First-principles data

ordered LaSe0.5S0.5 (Pmmn) / r2SCAN+rVV10 / volume-specific absorption cross-section σ_abs/V of a small sphere in H₂O (400–700 nm) 41 μm²/μm³ / volume-specific absorption cross-section σ_abs/V of a small sphere in H₂O (700–1350 nm) 14 μm²/μm³
CuPt4Ba2Ge3 (P-4m2) / r2SCAN / volume-specific absorption cross-section σ_abs/V of a small sphere in H₂O (400–700 nm) 23 μm²/μm³ / volume-specific absorption cross-section σ_abs/V of a small sphere in H₂O (700–1350 nm) 7.4 μm²/μm³
SnGaAu4Sb2 (I4/mmm) / r2SCAN / color coordinate L* 91 / CIE a* -1 / b* -3 / CIELAB chroma C* 3
Zr2IrAu (P4/mmm) / r2SCAN / reflectivity for light of wavelength 450 nm 43 % / reflectivity for light of wavelength 550 nm 55 % / reflectivity for light of wavelength 633 nm 63 % / reflectivity for light of wavelength 650 nm 64 %
HoMoO4Cl (C2/m) / r2SCAN / density of states effective mass for electrons 1.5 m_0 / effective density of states in the conduction band at 300 K 4.7e+19 cm^-3 / energy separation to the next conduction band 0.35 eV / hole effective mass m_p* 1.7 m_0 / hole density-of-states effective mass 9.5 m_0 / VB effective density of states at 300 K 7.3e+20 cm^-3
MnBi3Se6 (R3) / r2SCAN+rVV10 (remark: metallic, and in good metals electrons carry most of the heat) / K/G 4.89 / P-wave velocity V_P 3.16 km/s / v_t 1.27 km/s / average speed of sound 1.44 km/s / Θ_D 141 K / glass limit of κ_lat 0.34 W/(m K)
Zn4Mg2Y (Immm) / r2SCAN / N_4d(E_F) of Y in states/(eV·Y atom) 1.16 / N_3d(E_F) of Zn in states/(eV·Zn atom) 0.009
ordered SrMg0.5Zn1.5Ga2 (P-4m2) / r2SCAN / reflectance dip wavelength 600 nm / reflectance at the dip 48 %
Li8Be5(BO3)6 (P-1) / r2SCAN / Bader partial charge averaged over Li sites 0.90 e / Bader partial charge averaged over Be sites 1.77 e / Bader partial charge averaged over B sites 2.42 e / Bader partial charge averaged over O sites -1.70 e
Ni2Ca3Si4O14 (C2/c) / r2SCAN+U / CBM effective mass 14.00 m_0
PtNi (P4/nmm) / r2SCAN / G-modulus 92.5 GPa / E 246 GPa / Poisson's ratio 0.33 / mass per unit volume 16.1 g cm⁻³ / bulk modulus 238 GPa / A^U 0.78
Zn3K2Cl8 (C2/m) / r2SCAN+rVV10 / convex hull distance ΔE_hull 46 meV atom⁻¹ / cohesive energy 3.01 eV/atom / mass per unit volume 2.65 g cm⁻³
Ag2Ir4B3 (Amm2) / r2SCAN / free-carrier plasma frequency 5.30 eV / rms electron group velocity at E_F 6.71 ×10⁵ m/s / resistivity–mean free path product (ρλ) 12.2 ×10⁻¹⁶ Ω m² / minimum plasma frequency 2.90 eV / maximum Drude plasma frequency 6.31 eV / ρ × λ (best axis) 8.68 ×10⁻¹⁶ Ω m²
NaLiV2O6 (C2/c) / r2SCAN shifted to the HSE06 gap / static index of refraction (electronic only) 1.92 / electronic dielectric constant 3.68 / real part of the complex refractive index at 589 nm 1.98 / Δn (long-wavelength limit) 0.108 / birefringence at a wavelength of 589 nm 0.112 / V-number 23
Sc6MgAl5 (Cmmm) / r2SCAN / E_f -0.42 eV/atom
RuMg23La6 (Fm-3m) / r2SCAN / E_f -0.14 eV/atom
AlCoSc4 (F-43m) / r2SCAN / Co magnetic moment -0.37 Bohr magnetons
AlZr4 (I4/m) / r2SCAN / E_f -0.17 eV/atom
RuTiP (P-62m) / r2SCAN / average imaginary part of the interband relative permittivity (800–2500 nm) 33
GaNa3Br4 (Cmmm) / r2SCAN+rVV10 shifted to the HSE06 gap / static index of refraction (electronic only) 1.88 / electronic dielectric constant 3.54 / real part of the complex refractive index at 589 nm 1.94 / Δn (long-wavelength limit) 0.015 / birefringence at a wavelength of 589 nm 0.018 / V-number 20
CsAsSe2 (Pbca) / r2SCAN+rVV10 / E_f -0.76 eV/atom
Gd3Ni2 (C2/m) / r2SCAN / DOS(E_F) 0.84 per eV per atom
NiLa2Si3 (Fmmm) / r2SCAN / reflectivity for light of wavelength 450 nm 45 % / reflectivity for light of wavelength 550 nm 46 % / reflectivity for light of wavelength 633 nm 48 % / reflectivity for light of wavelength 650 nm 48 %
lead ferrocyanide (P-3) / r2SCAN+rVV10 / main component V_zz of the EFG tensor at Pb -18.4 ×10²¹ V/m² / EFG asymmetry (Pb) 0.00 / main component V_zz of the EFG tensor at Fe -0.89 ×10²¹ V/m² / EFG asymmetry (Fe) 0.00 / main component V_zz of the EFG tensor at C -6.42 ×10²¹ V/m² / EFG asymmetry (C) 0.10